Simulation summary

4H-SiC (P63mc), Ga on Si's site next to Ti on Si's site, 4H polytype, charge 0, spin 1/2, on the hexagonal site of Si and the quasi-cubic site of Si, about Cs symmetry, nucleus: Si with 4 C at 1.86 to 1.89 Å, 1.86 Å from the atom with the most spin, mean of 2 alike / hybrid DFT (HSE06) (remark: probably depends on the cell's size; the isotropic part lacks core polarization) / isotropic ²⁹Si hyperfine coupling a: 11.6 MHz / axial ²⁹Si hyperfine coupling b (A∥ = a + 2b): 0.17 MHz